Computed values

4H-SiC [P63mc], C on Si's site next to Si on C's site, 4H polytype, charge +1, spin 1/2, on the hexagonal site of C and the quasi-cubic site of Si, about Cs symmetry, nucleus: Si with 4 C at 1.88 to 1.90 Å, 4.84 Å from the atom with the most spin, mean of 2 alike by r2SCAN on HSE06 geometries => net spin on the atom (in its Voronoi cell) 0.016 electrons
rutile (titanium(IV) oxide), Ga–H complex (Ga_Ti–H_i), charge -1, spin 1/2, about C1 symmetry, nucleus: O with 3 Ti at 1.86 to 2.04 Å, 2.04 Å from the atom with the most spin by r2SCAN on HSE06 geometries => net spin on the atom (in its Voronoi cell) 0.010 electrons
zinc-blende SiGe [F-43m], Au substitutional on Si (Au_Si), an ordered alloy, charge +1, spin 1, about C1 symmetry, nucleus: Au with 4 Ge at 2.49 to 2.53 Å, part of the defect and with the most spin by DD-PBE0 on HSE06 geometries (remark: the ground state is unsure) => net spin on the atom (in its Voronoi cell) 0.295 electrons
C (carbon) [Fd-3m], Ag on a lattice site (Ag_C), charge +1, spin 1, about C3v symmetry, nucleus: C with 4 C at 1.53 to 1.56 Å, 2.55 Å from the atom with the most spin, mean of 3 alike by r2SCAN on HSE06 geometries => net spin on the atom (in its Voronoi cell) 0.017 electrons
alpha-quartz silicon(IV) oxide [P3221], Mg–Mg complex (Mg_Si–Mg_Si), charge -1, spin 1/2, about C1 symmetry, nucleus: Si with 4 O at 1.60 to 1.70 Å, 2.63 Å from the atom with the most spin by r2SCAN on HSE06 geometries => net spin on the atom (in its Voronoi cell) 0.002 electrons
ferroelectric orthorhombic hafnium(IV) oxide, Ti–Zr complex (Ti_Hf–Zr_Hf), charge +1, spin 1/2, about C1 symmetry, nucleus: Hf with 7 O at 2.02 to 2.22 Å, 3.16 Å from the atom with the most spin by HSE06 hybrid DFT (remark: a lower, rearranged state exists; the electron may be partly the host's own) => net spin on the atom (in its Voronoi cell) -0.005 electrons, net d spin on the atom (in its PAW sphere) -0.004 electrons
Si (elemental silicon), Au–Ge complex (Au_Si–Ge_Si), charge 0, spin 3/2, about C3v symmetry, nucleus: Si with 4 Si at 2.35 to 2.36 Å, 5.91 Å from the atom with the most spin, mean of 3 alike by HSE06 hybrid DFT (remark: the ground state is unsure) => net spin on the atom (in its Voronoi cell) 0.034 electrons, net s spin on the atom (in its PAW sphere) 0.003 electrons, net p spin on the atom (in its PAW sphere) 0.013 electrons, net d spin on the atom (in its PAW sphere) 0.001 electrons
rutile tin(IV) oxide [P42/mnm], Ga–Zn complex (Ga_Sn–Zn_Sn), charge -2, spin 1/2, about Cs symmetry, nucleus: Sn with 6 O at 2.06 to 2.07 Å, 4.82 Å from the atom with the most spin, mean of 2 alike by r2SCAN on HSE06 geometries => net spin on the atom (in its Voronoi cell) 0.000 electrons
α-aluminum(III) oxide [R-3c], C–Y complex (C_Al–Y_Al), charge 0, spin 1/2, about C1 symmetry, nucleus: Al with 6 O at 1.78 to 2.18 Å, 3.16 Å from the atom with the most spin, mean of 2 alike by HSE06 hybrid DFT => net spin on the atom (in its Voronoi cell) 0.007 electrons, net s spin on the atom (in its PAW sphere) 0.002 electrons, net p spin on the atom (in its PAW sphere) 0.002 electrons, net d spin on the atom (in its PAW sphere) 0.001 electrons
hexagonal La2O3 [P-3m1], N on O's site next to N on O's site, charge +3, spin 1/2, on the O site with 4 La at a mean 2.39 Å and the O site with 4 La at a mean 2.39 Å, about Ci symmetry, nucleus: La with 6 O at 2.34 to 2.64 Å and 1 N at 2.99 Å, 2.99 Å from the atom with the most spin, mean of 2 alike by HSE06 hybrid DFT => net spin on the atom (in its Voronoi cell) 0.000 electrons
GaAs (gallium monoarsenide), Ti substitutional on Ga (Ti_Ga), charge -1, spin 1, about Td symmetry, nucleus: Ti with 4 As at 2.54 Å, part of the defect and with the most spin by PBEsol on HSE06 geometries => net spin on the atom (in its Voronoi cell) 1.484 electrons
rutile germanium(IV) oxide, Cu substitutional on Ge (Cu_Ge), charge -2, spin 1/2, about C2h symmetry, nucleus: Ge with 6 O at 1.83 to 1.96 Å, 3.38 Å from the atom with the most spin, mean of 2 alike by DD-PBE0 on HSE06 geometries => net spin on the atom (in its Voronoi cell) 0.002 electrons
tetragonal SrTiO3 [I4/mcm], Os on Ti's site, charge 0, spin 1, about C1 symmetry, nucleus: Ti with 6 O at 1.89 to 2.02 Å, 3.94 Å from the atom with the most spin by r2SCAN on HSE06 geometries (remark: some of the distortion may be the host's own) => net spin on the atom (in its Voronoi cell) 0.024 electrons
MgO (magnesium monoxide), Mn substitutional on Mg (Mn_Mg), charge +2, spin 3/2, about Oh symmetry, nucleus: Mn with 6 O at 1.93 Å, part of the defect and with the most spin by HSE06 hybrid DFT => net spin on the atom (in its Voronoi cell) 3.004 electrons, net s spin on the atom (in its PAW sphere) 0.017 electrons, net p spin on the atom (in its PAW sphere) 0.032 electrons, net d spin on the atom (in its PAW sphere) 2.962 electrons
cubic yttrium sesquioxide [Ia-3], Si substitutional on Y (Si_Y), charge +2, spin 1/2, on the Y site with 6 O at a mean 2.28 Å, about C1 symmetry, nucleus: Y with 6 O at 2.21 to 2.53 Å, 2.34 Å from the atom with the most spin by PBEsol on HSE06 geometries => net spin on the atom (in its Voronoi cell) -0.005 electrons
GaP (gallium monophosphide), Li substitutional on Ga (Li_Ga), charge -1, spin 1/2, about C3v symmetry, nucleus: P with 3 Ga at 2.34 Å and 1 Li at 2.54 Å, with the most spin by PBEsol on HSE06 geometries => net spin on the atom (in its Voronoi cell) 0.251 electrons